Q: What does DFT-PBEsol give for GeO2 in No. 5?
A: The density is 2.946 g/cm³, the lattice constant b is 12.74 Å, the lattice constant c is 5.164 Å and the β of the conventional cell is 114.1 °.
Measurements on GeO2 (phase not stated) find a density of 4.228 g/cm³ (298 K).

Q: What does DFT-PBEsol give for CoPdMn in No. 164 (remark: not the ground state)?
A: The density is 9.785 g/cm³, the mean distance to the nearest neighbour is 2.506 Å, the lattice constant a is 2.654 Å, the lattice constant c is 12.25 Å and the mean distance from the Mn site to its 12 nearest neighbours is 2.580 Å.

Q: What does DFT-PBEsol give for InGaSe2 in No. 23?
A: The density is 5.854 g/cm³, the mean distance to the nearest neighbour is 2.664 Å, the lattice constant a is 6.471 Å, the lattice constant b is 7.721 Å, the lattice constant c is 7.777 Å and the mean distance from the Se site to its 2 nearest neighbours is 2.530 Å.

Q: What does DFT-PBEsol give for NiAl5 in No. 167?
A: The density is 3.641 g/cm³, the mean distance to the nearest neighbour is 2.694 Å, the lattice constant a is 4.685 Å, the lattice constant c is 27.87 Å and the mean distance from the Ni site to its 12 nearest neighbours is 2.748 Å.